vacancy-compensated Al-doped Hf0.5Zr0.5O2 (monoclinic, P21/c) with 12.5% Al on cation sites and 3.12% vacancies on O sites, epitaxial constraint: polar phase (111), biaxial strain 0%, orientation of lowest energy for this phase, 1 SQS, Hf14Zr14Al4O62 by r2SCAN+rVV10 (remark: the monoclinic phase is strongly distorted) -> O effective coordination number 3.0, mean bond length of oxygen atoms 2.076 angstrom
P21/c ZrO2 with 3.12% of the cations replaced by Lu and 3.12% by Ta, σ = 0, single SQS configuration, Zr30LuTaO64 by r2SCAN+rVV10 -> O effective coordination number 3.4, mean bond length of oxygen atoms 2.140 angstrom
tetragonal (P42/nmc) phase of Hf0.5Zr0.5O2 doped with Pb on 9.38% of cation sites, with 4.69% of the O sites vacant for charge compensation, σ = 0, single SQS configuration, Zr15Hf14Pb3O61 by r2SCAN+rVV10 (remark: the tetragonal cell is distorted, and is tetragonal only on average) -> O effective coordination number 3.3, mean bond length of oxygen atoms 2.144 angstrom
polar o-Hf0.5Zr0.5O2 with 6.25% of the cations replaced by La and 1.56% of the O sites left vacant as compensation, epitaxial constraint: polar phase (001), biaxial strain 0%, orientation of lowest energy for this phase, 1 SQS, Hf15Zr15La2O63 by r2SCAN+rVV10 -> O effective coordination number 3.3, mean bond length of oxygen atoms 2.141 angstrom